Calculated properties

Formula & System & Method & Remark & Core-level Zn 2p binding-energy shift (relative to its element's mean in the defect-free film) [eV] \\
\hline
amorphous oxide of Ga and Zn in the atomic ratio 1:2 & Zn atom (with a share of the trapped electrons; neighbours O at 1.94, 2.08 and 2.15 Å; nearest metal Zn at 2.46 Å; 4.96 Å from the defect) at interstitial H (charge -1; as a hydroxyl; nearest metals Zn at 2.4 Å, Zn at 2.4 Å, Zn at 2.7 Å, Zn at 2.9 Å and Ga at 3.3 Å) & HSE06 ΔSCF on r2SCAN geometries & not checked against measurements; a learned potential made the glass; metals trap two of the electrons, and in HSE06 such forms are almost never as stable as charge +1; includes a lasting rearrangement of the glass; without the cell's charged background, about 0.2 eV higher per unit of positive charge & 0.05 \\
amorphous oxide of Ga and Zn in the atomic ratio 1:1 & Zn atom (neighbours O at 1.83 and 2.01 Å; H at 1.54 Å; nearest metal Ga at 3.03 Å; 1.54 Å from the defect) at an O vacancy holding one H (charge +1; as H on metal; the missing O was bonded to 1 Ga and 3 Zn; nearest metals Zn at 2.0 Å, Zn at 2.0 Å, Ga at 2.1 Å, Zn at 2.1 Å and Ga at 3.2 Å) & LAK ΔSCF on r2SCAN geometries & not checked against measurements; a learned potential made the glass; without the cell's charged background, about 0.2 eV higher per unit of positive charge & 0.64 \\
amorphous oxide of In and Zn in the atomic ratio 1:2 & Zn atom (neighbours O at 1.99, 2.08, 2.11 and 2.20 Å; H at 1.62 Å; nearest metal Zn at 3.05 Å; 1.62 Å from the defect) at an O vacancy holding two H (charge 0; as two H on metals; the missing O was bonded to 1 In and 3 Zn; nearest metals Zn at 1.8 Å, In at 1.8 Å, Zn at 2.2 Å, Zn at 2.7 Å and In at 3.2 Å) & r2SCAN ΔSCF & not checked against measurements; a learned potential made the glass & 0.00 \\
amorphous oxide of In and Zn in the atomic ratio 1:5 & Zn atom (with a share of the trapped electrons; neighbours O at 1.92, 1.95 and 2.29 Å; nearest metal Zn at 2.43 Å; 2.55 Å from the defect) at interstitial H (charge -1; as a hydroxyl; nearest metals Zn at 2.4 Å, Zn at 2.4 Å, Zn at 2.5 Å, Zn at 2.6 Å and Zn at 2.6 Å) & HSE06 ΔSCF on r2SCAN geometries & not checked against measurements; a learned potential made the glass; it may ionize in a larger cell; metals trap two of the electrons, and in HSE06 such forms are almost never as stable as charge +1; includes a lasting rearrangement of the glass; without the cell's charged background, about 0.2 eV higher per unit of positive charge & -0.10 \\